LaIn3 in Pm-3m
functional: PET-MAD-S 1.6 (machine-learned potential)
ΔH_f: -0.60 eV atom⁻¹
lab value: formation enthalpy -49.94 kcal/mol (AuCu3 type, 298 K, DTA)

CuTi₂Te₄ in C2/m
functional: vdW-DF-C09
ΔH_f: -0.52 eV atom⁻¹

Sc₃CP in Cmcm
functional: BLYP
remark: doubtful: it includes the strain energy of another functional's geometry
ΔH_f: -0.98 eV atom⁻¹

XeBr₂ in I4/mmm
functional: SevenNet-0+D3(BJ) (machine-learned potential)
remark: doubtful: it relaxed to a cell whose proportions differ from the given one's by over 8%
ΔH_f: -0.04 eV atom⁻¹

Ag8Pd in P-3m1
functional: r2SCAN meta-GGA
ΔH_f: -0.02 eV atom⁻¹

MgLaCo₂Sb₂ in P3̄m1
functional: DFT (PBEsol)
ΔH_f: -0.51 eV atom⁻¹

Mg₈Pt₄Pd₂ZnIn in P2/m
functional: r2SCAN meta-GGA
ΔH_f: -0.68 eV atom⁻¹

cubic CaVO3 in Pm-3m
functional: RPA@r2SCAN
ΔH_f: -2.86 eV atom⁻¹

TiV₂Cr in Fm3̄m
functional: HSE06 hybrid DFT
ΔH_f: 0.39 eV atom⁻¹

Cu3Bi3Te5Se in Cm
functional: PET-OMAD-S (machine-learned potential)
ΔH_f: -0.07 eV atom⁻¹

NiCuAl₂ in P4/mmm
functional: RPA@PBEsol
remark: doubtful: it includes the strain energy of another functional's geometry
ΔH_f: -0.43 eV atom⁻¹

Ga2Al5As4Bi3 in R3m
functional: optB88-vdW
remark: doubtful: it includes the strain energy of another functional's geometry
ΔH_f: -0.25 eV atom⁻¹